First-principles data

Crystal	Symmetry	Case	Method	Remark	Result
Ba2FeNbO6 (barium iron niobate)	Fm-3m	S at the O position (SO), 1 of 24 replaced	N12	not the ground state; doubtful: the moment doesn't fit the electron count, so bands are partly filled on this k-mesh	total magnetization of the cell 19.88 μB; highest spin moment of any atom 3.803 μB
LaNi2SbN	Cmcm	(100) surface, 5.6 Å film	DFT-r2SCAN	-	electron work function 4.07 eV
RhRu5(10-10) surface	R32	6.7 Å thick film	DFT-r2SCAN	-	density of states within about 0.2 eV of the Fermi energy 1.298 states/eV per atom
Nb3ZrN4	P-6m2	neutral Zr-on-Nb antisite defect (ZrNb) (site 1 of 2), 32-atom simulation cell	TASK	-	density of states within about 0.4 eV of the Fermi energy 0.242 states/eV per atom
Zn2Sr(10-10) surface	P6_3/mmc	10.0 Å thick film	DFT-HSE06	-	calculated band gap Eg 0.00 eV
AuPt2Hf(110) surface	P4/mmm	12.2 Å thick film	HSE12	-	density of states within about 0.2 eV of the Fermi energy 0.261 states/eV per atom
Hg5Mn2(100) surface	P4/mbm	9.7 Å thick film	DFT (LDA)	-	magnetic moment per atom 1.13 Bohr magnetons per atom
NbSn2S6	-	neutral Sn vacancy in a sheet, 36-atom cell, from the pure elements	r²SCAN+D3(BJ)-ATM	-	ΔEf 3.34 eV
Fe2Si (diiron silicide)	P-3m1	Ge at the Si position (GeSi), 1 of 12 replaced	DFT-PBEsol	-	lattice parameter along the a axis 3.892 angstrom; lattice constant c 4.787 angstrom; ⟨dNN⟩ (dopant site, 8-fold coordination) 2.409 angstrom; ΔV/V (per-atom volumes) 0.666 %
Ni5MnSb	P4/mmm	neutral Sb-on-Ni antisite defect (SbNi) (12-fold site), 28-atom cell, chemical potentials of the pure elements	DFT-r2SCAN	-	ΔEf 0.82 eV
Al2InBP4	Pm	neutral In-on-B antisite defect (InB), 32-atom cell, chemical potentials of the pure elements	DFT-r2SCAN	-	ΔEf -1.67 eV
Cd2Hg2SeTe3	Pm	Mn substituting for Cd (next to 1 Se and 3 Te), 1 in 8	DFT-HSE06	doubtful: it includes the strain energy of another functional's geometry	energy of substitution -0.31 eV